DFT results

## HfZrSn2S8 (I-4m2), (100) surface, 12.5 Å film
HSE06 results
calculated smallest direct gap: 1.456 eV

## rhombohedral Sr2AsI(11-20) surface (R-3m), slab thickness = 9.1 Å
HISS results
calculated smallest direct gap: 1.821 eV

## monoclinic ZnSb2(001) surface (P2_1/c), slab thickness = 8.6 Å
HSEsol+SOC results
calculated smallest direct gap: 1.164 eV

## half-Heusler HfRhAs(110) surface (F-43m), slab thickness = 10.6 Å
HSE06 results
calculated smallest direct gap: 0.190 eV

## Ba2SbSnP (P21/m), (010) surface, 9.2 Å film
HSEsol results
calculated smallest direct gap: 1.390 eV

## trigonal ZrPd2O6 (P-31m)
r²SCAN-L results
calculated smallest direct gap: 1.363 eV

## monoclinic ZrWMoS6 (Cm), isolated sheet, 2 monolayers
r²SCAN+rVV10 results
calculated smallest direct gap: 0.471 eV

## monoclinic Pt2SSe2Te (P2_1), isolated sheet, 3 monolayers
rVV10 results
calculated smallest direct gap: 0.743 eV

## tetragonal Pb3Sn2S4Se(100) surface (I4mm), slab thickness = 4.2 Å
HISS+SOC results
calculated smallest direct gap: 2.157 eV

## orthorhombic NaCdAs(001) surface (Pnma), slab thickness = 12.0 Å
r²SCAN results
calculated smallest direct gap: 0.294 eV

## tetragonal ordered SrS0.2Se0.8(100) surface (I4/mmm), slab thickness = 6.5 Å
GGA-PBEsol results
calculated smallest direct gap: 1.085 eV

## monoclinic HfZrS2Se2 (Cm)
vdW-DF3-opt2 results
calculated smallest direct gap: 0.647 eV

## rhombohedral ScIn3GaN5(11-20) surface (R3m), slab thickness = 5.2 Å
HISS results
calculated smallest direct gap: 2.140 eV

## trigonal PtSnMoS6 (P312)
HSE12s results
calculated smallest direct gap: 0.412 eV

## monoclinic BaPdO3(100) surface (C2/m), slab thickness = 14.6 Å
HSE06 results
calculated smallest direct gap: 3.471 eV

## trigonal La2SnI2 (P-3m1), isolated sheet, layer count 1
LAK results
calculated smallest direct gap: 0.590 eV

## trigonal MgPb2SSe2(11-20) surface (P3m1), slab thickness = 8.2 Å
SCAN+rVV10 results
calculated smallest direct gap: 1.966 eV

## Cs2TeCl4I2 (I4/mmm), (101) surface, 6.3 Å film
GW (G0W0 from PBEsol) results
calculated smallest direct gap: 4.690 eV

## monoclinic ordered Hf0.5Zr0.5S2 (C2/c)
r²SCAN+D3(BJ) results
calculated smallest direct gap: 1.421 eV

## trigonal TlCdSbBr6(11-20) surface (P312), slab thickness = 14.3 Å
r²SCAN results
calculated smallest direct gap: 3.144 eV

## monoclinic K2SnBr4(100) surface (C2/m), slab thickness = 12.4 Å
LDA results
calculated smallest direct gap: 2.938 eV

## hexagonal Ca2Cu2AsSb(11-20) surface (P-6m2), slab thickness = 4.3 Å
HSEsol results
calculated smallest direct gap: 1.590 eV

## trigonal AlGeO3(11-20) surface (P-31m), slab thickness = 4.8 Å
r²SCAN results
calculated smallest direct gap: 2.544 eV

## monoclinic HfZrS3Se (C2/m), isolated sheet, 2 monolayers
r²SCAN+D3(BJ) results
calculated smallest direct gap: 1.171 eV

## monoclinic NaO2Br (P2_1/c)
WC results
calculated smallest direct gap: 2.110 eV

## NaLaSe2 (R-3m)
TASK results
calculated smallest direct gap: 3.932 eV

## rhombohedral CdZn2S2Se(11-20) surface (R3m), slab thickness = 3.9 Å
r²SCAN results
calculated smallest direct gap: 3.015 eV

## In2GaP2As (Cm)
HSE06 results
calculated smallest direct gap: 1.181 eV
hole mass (harmonic mean over directions): 0.172 m_e

## HgGeSe (P21/m), (100) surface, 15.7 Å film
r²SCAN results
remark: doubtful: this method may have relaxed the cell to another structure than the given one
calculated smallest direct gap: 0.579 eV

## orthorhombic PbCd4Te5(100) surface (Imm2), slab thickness = 6.9 Å
GGA-PBEsol results
calculated smallest direct gap: 1.277 eV

## In5Cl3I2 (C2/m), (010) surface, 9.5 Å film
LDA results
calculated smallest direct gap: 2.164 eV

## monoclinic ordered Ga0.4Al0.6P(100) surface (C2), slab thickness = 4.3 Å
HSE06 results
calculated smallest direct gap: 1.742 eV